Computed values

Ta2Pd [P4/nmm, #129] ([001], [100] shear strain component = +2.25%) was studied in PET-OMAD-S (machine-learned potential), where its lowest optical phonon at the zone centre (negative if imaginary) equals 77.11 cm⁻¹.